Calculated properties

(001)-oriented AgF4OV surface (P21/c), F termination above O, from the bulk band edges / r2SCAN / ionization potential (IP): 7.43 eV
(100)-oriented F6HfV surface (Fm-3m), half a layer of F termination above HfVF4, 2 F and HfVF4, from the bulk band edges / r2SCAN+U / ionization potential (IP): 5.30 eV
(112)-oriented Br2Cu3O4Sr2 surface (I4/mmm), Cu2O2 termination above Sr, from the bulk band edges / HSE06 / ionization potential (IP): 4.98 eV
(10-10)-oriented FLaSe surface (P63/mmc), F (out of LaF) termination above La (out of LaF) and 2 Se, from the bulk band edges / r2SCAN / ionization potential (IP): 5.26 eV
(010)-oriented olivine-type Ca2GeS4 surface, half a layer of Ca termination above S, from the bulk band edges / HSE06 / ionization potential (IP): 6.38 eV
Li2NbF6 (P-31m), (10-11) surface, ending in F over F and Li, from the bulk band edges / HSE06 / ionization potential (IP): 6.25 eV
Sr3SiO (Pnma), (010) surface, ending in half a plane of Sr over O, from the bulk band edges / HSE06 / ionization potential (IP): 1.84 eV
(110)-oriented Ba3In2P4 surface (C2/c), InP termination above Ba, from the bulk band edges / r2SCAN+rVV10 / ionization potential (IP): 3.74 eV
(001)-oriented CuInSe4Zn2 surface (I-42m), half a layer of Zn termination above 2 Se, from the bulk band edges / HSE06 / ionization potential (IP): 5.48 eV
(100)-oriented BaO3Pu surface (Pnma), 2 O termination above BaO, from the bulk band edges / r2SCAN / ionization potential (IP): 3.83 eV
zincospiroffite (O8Te3Zn2), (201) surface, Te termination above O, O, 2 O and Zn, from the bulk band edges / HSE06 / ionization potential (IP): 6.91 eV
(10-10)-oriented 6H-Ba3CaO9Ru2 surface, half a layer of Ba2Ca2 termination above O, from the bulk band edges / r2SCAN / ionization potential (IP): 3.08 eV